Computed values

Task: estimate the PET-OMat-S (machine-learned potential) result for YPd2P2 (P4/mmm).
Answer: lowest optical phonon at the zone centre (negative if imaginary) 58.65 cm⁻¹

Q: What does DFT (PBEsol) give for Zr4CoAg (P4/mmm, tetragonal) (remark: without LO-TO splitting)?
A: The highest zone-center phonon is 223 cm⁻¹.

Q: What does PET-OMAD-S (machine-learned potential) give for Sr4Mg4SiGe3 (Pm)?
A: The shear modulus (Hill average) is 31.99 GPa, the Young's modulus (Hill average) is 76.20 GPa, the highest zone-centre vibration of the computed cell is 262.1 cm⁻¹, the energy of mixing from SrMgSi and SrMgGe in the Pnma structure is -0.168 meV/atom, the Poisson's ratio (Hill average) is 0.191 and the longitudinal speed of sound in a polycrystal is 4.671 km/s.

Q: What does SevenNet-0 (machine-learned potential) give for Ta2CrIr (P4/mmm, tetragonal)?
A: The bulk modulus is 239 GPa.